rhombohedral MoS<sub>2</sub>, ε<sub>biax</sub> = +1% in the (0001) plane, all other strains zero; non-SCC DFTB+LJ (tight binding); electron effective mass m*: 0.85 m₀; vs experimental value: MoS2 (P63/mmc): electron mass = 0.85 m_e (approximate, electron-doped surface layer, density of order 1e13 cm-2, ARPES)
ZnCdMgO<sub>3</sub> (P2<sub>1</sub>, #4), (001) plane strained biaxially by +1.5%; vdW-DF-C09; electron effective mass m*: 0.20 m₀
GaInSc<sub>2</sub>O<sub>6</sub> (R3, #146); LDA; electron effective mass m*: 0.43 m₀
ZrHfSi<sub>2</sub>O<sub>8</sub> (Immm, #71); RPBE; electron effective mass m*: 0.52 m₀
Al<sub>2</sub>B<sub>2</sub>N<sub>3</sub>As (Pmm2, #25), at p = 6 GPa; mBJ; electron effective mass m*: 0.35 m₀
Na<sub>2</sub>BaS<sub>2</sub> (P-3m1, #164); PBEsol; electron effective mass m*: 0.29 m₀
ZnCd<sub>2</sub>CaO<sub>4</sub> (P3m1, #156); PBEsol; electron effective mass m*: 0.13 m₀
alpha-quartz GeO<sub>2</sub>; revPBE; electron effective mass m*: 0.42 m₀
Zn<sub>2</sub>CdMgS<sub>4</sub> (P3m1, #156), +1.5% axial strain along [11-20] at fixed cross-section; PBE+D3(BJ); electron effective mass m*: 0.18 m₀
PdPbF<sub>4</sub> (I4/mcm, #140); PBE; electron effective mass m*: 1.17 m₀
Li<sub>2</sub>FCl (P4/mmm, #123); PBEsol; electron effective mass m*: 0.54 m₀
InP, +2% axial strain in the [111] direction; PBEsol; electron effective mass m*: 0.04 m₀; vs experimental value: unstrained InP (zincblende, F-43m): electron mass = 0.08 m_e (298 K)